First-principles data

Ru(0001), with a quarter layer of O in hcp hollows (2×2), reaction Hf(OtBu)4 → Hf(OtBu)3* + OtBu* (Hf(OtBu)4 = tetrakis(tert-butoxo)hafnium), 1.76 nm² cell; r²SCAN+rVV10 (remark: not checked against measurements); energy of the adsorbed products relative to the separated reactants, with surface annealing: -3.07 eV
TiN(111) terminated by a full O overlayer where the next N plane would sit, with one H per three O, reaction O-H* + Mo(NtBu)2(NMe2)2 → O-Mo(NtBu)2(NMe2)* + HNMe2 (with further changes of bonds; Mo(NtBu)2(NMe2)2 = bis(tert-butylimido)bis(dimethylamido)molybdenum), simulation cell cross-section 1.62 nm²; r²SCAN+rVV10 (remark: not checked against measurements; a structure isn't fully relaxed; other bonds change too); energy of the adsorbed products relative to the separated reactants: -2.66 eV; energy required to desorb the gaseous product: 0.63 eV
bare W(110), tetrakis(dimethylamido)hafnium adsorbed on a full inhibitor layer of 1-hexene (bound by BuCHCH2 → C6H11* + ½ H2; 3.4 per nm²), less one molecule per cell,, 1.48 nm² cell; transition-state theory on r²SCAN+rVV10 (remark: not checked against measurements; with estimated vibrations); activation energy for molecular desorption from the Arrhenius equation at 250 °C: 0.83 eV; log10 of the pre-exponential for desorption of the adsorbed molecule without reaction, in s⁻¹, at 250 °C: 19.1; 150 °C rate constant for desorption as the intact molecule, as log10(k/s⁻¹): 9.2; 250 °C rate constant for desorption as the intact molecule, as log10(k/s⁻¹): 11.1; 350 °C rate constant for desorption as the intact molecule, as log10(k/s⁻¹): 12.4
a-HfO2 slab with 6.7 surface OH per nm², reaction O-[C2H6ClSi]* + HfCl4 → O-HfCl3* + [C2H6ClSi]Cl at a full inhibitor layer of dichlorodimethylsilane (bound by SiMe2Cl2 + H* → SiC2H6Cl* + HCl; 3.3 per nm²), less one molecule per cell,, simulation cell cross-section 1.19 nm²; HSE06-D3(BJ)//r²SCAN+rVV10 (remark: not checked against measurements; one patch of a glass that a learned potential made; other bonds change too); energy of the adsorbed products relative to the separated reactants: -0.36 eV; reaction energy including product desorption, relative to the separated reactants: -0.44 eV
amorphous SiO2 with 4.1 OH per nm², reaction O-H* + RuCpEt(CO)2 → O-RuEt(CO)2* + CpH (RuCpEt(CO)2 = dicarbonyl(cyclopentadienyl)(ethyl)ruthenium) at a full inhibitor layer of acetic acid (bound by AcOH + OH* → C2H3O2* + H2O; 3.4 per nm²), less one molecule per cell,, 1.45 nm² cell; r²SCAN+rVV10 (remark: one patch of a glass that a learned potential made; the slab has a lower form); Bader charge on the reacting O atom in the transition state: -1.46 e; Bader charge on the reacting H atom in the transition state: 0.48 e; Bader charge on the reacting Ru atom in the transition state: 1.05 e; Bader charge on the reacting C atom in the transition state: -0.21 e
clean (111) facet of Cu, reaction Ru(PhEt)(Et-chd) → Ru(PhEt)* + Et-chd* (Ru(PhEt)(Et-chd) = (1-ethyl-1,4-cyclohexadiene)(ethylbenzene)ruthenium) at a full inhibitor layer of acetic acid (bound by AcOH → C2H3O2* + ½ H2; 6.7 per nm²), in-plane cell area 1.48 nm², pressure of the gas 10 Pa; transition-state theory on rev-vdW-DF2//r²SCAN+rVV10 (remark: not checked against measurements; a surface atom is drawn up, over an unknown barrier; from a constrained structure, not a true saddle; the final products' energy is unknown; with estimated vibrations); log10(r_net / s⁻¹) per site at 150 °C, competing reactions neglected: -26.5; log10(r_net / s⁻¹) per site at 250 °C, competing reactions neglected: -21.3; log10(r_net / s⁻¹) per site at 350 °C, competing reactions neglected: -17.8